[r2SCAN] amorphous In-Ga-Zn oxide (In:Ga:Zn = 1:3:6), Ga atom (neighbours O at 1.83, 1.86 and 1.92 Å; H at 1.59 Å; nearest metal Zn at 3.02 Å; 1.59 Å from the defect) at an O vacancy holding one H (charge 0; as H on metal; the missing O was bonded to 2 Ga and 2 Zn; nearest metals Ga at 1.8 Å, Ga at 2.1 Å, Zn at 2.5 Å, Zn at 2.9 Å and Zn at 2.9 Å) (remark: a learned potential made the glass; this form is never the stable one in HSE06): s-orbital spin population in the atom's PAW sphere = 0.011 electrons, p spin population ρp inside the atom's PAW sphere = 0.015 electrons, d-projected spin population within the atomic PAW sphere = 0.001 electrons
[RPBE on rescaled r²SCAN geometries] VN (P-6m2), Cl trapped at a vacancy of N, Cl next to 6 V and 8 N, including the vacancy's formation, Cl taken from HCl with release of H2, removed N referred to the pure element (remark: not checked against measurements): solution energy E_sol excluding zero-point energy = 4.89 eV, zero-point-corrected dissolution energy (zero-point term from r²SCAN) = 4.93 eV
[HSE06] cubic In2O3, substitutional molybdenum on the indium site (Mo_{In}), charge +2, spin 1/2, on the In site with 6 O at a mean 2.19 Å, about C2 symmetry, nucleus: In with 6 O at 2.10 to 2.44 Å, 3.44 Å from the atom with the most spin, mean of 2 alike (remark: the isotropic part lacks core polarization): Fermi contact hyperfine parameter a of ¹¹⁵In = 33.0 MHz, b(¹¹⁵In) (A∥ = a + 2b) = 0.58 MHz
[DD-PBE0] oxygen interstitial in melt-quenched amorphous InGaZnO4 (270 K/ps), at a site where it rests at charge 0 as a peroxide ion, with O bonded to In at 2.15 Å, In at 2.21 Å, Zn at 2.36 Å, and O bonded to Zn at 1.99 Å, Zn at 2.12 Å (remark: a learned potential made the glass; not checked against measurements, and a related check on crystals missed; one site in one model): charge-state transition level (0/2−) under the CBM = 1.31 eV, charge-state transition level (0/2−) referenced to the VBM = 2.19 eV
[HSE06//r²SCAN+rVV10] initially bare 4H-SiC(11-20), after adsorbing 11.2 Cl per nm², reaction Cl(g) → Cl(surface), 1.07 nm² cell (remark: r2SCAN+rVV10 missed its lab check on metals; a rebuilt layer, which a real surface needn't reach): mean energy change of the reaction on going from zero to this coverage = -3.10 eV
[r²SCAN+rVV10] amorphous SiO2 with 4.1 OH per nm², band of the Si-C stretch of CH2 bonded to C and Si (mixed with the skeletal bend at Si bonded to C, two Cl and O; symmetric Si-O stretch of O bonded to two Si; one mode per cell) at the reacting site after the step O-H* + Si(nPr)Cl3 → O-Si(nPr)Cl2* + HCl, 1.5 nm² cell (remark: such values missed their lab check in r2SCAN+rVV10; one small patch, and a learned potential made the glass; the product may have lower forms): ν̃_harm = 786 1/cm
[HSE06 on r²SCAN geometries] amorphous ternary oxide containing indium and zinc in a mole ratio of 1 to 2, Zn atom (bonded to 4 O; 3.68 Å from the defect) at interstitial H (charge -1; as H on metal; nearest metals Zn at 1.6 Å, Zn at 1.7 Å, In at 2.8 Å, Zn at 2.8 Å and Zn at 3.3 Å) (remark: such values missed their lab check; a learned potential made the glass; usually not the lowest form at this charge): zinc-67 quadrupolar coupling C_Q = -22.8 MHz
[DD-r²SCAN + one-dimensional multiphonon theory with HSE06 coupling] α-Al2O3, substitutional carbon on the aluminum site (C_{Al}), net spin 1 μB at charge 0 and 0 μB at charge -1 (remark: it has rearranged away from the named sites; depends on where the coupling is taken; such values missed their lab check badly, and real capture can be far faster): electron trapping cross-section at 300 K, direct multiphonon mechanism, trap charge 0 before capture = 9.1e-16 cm²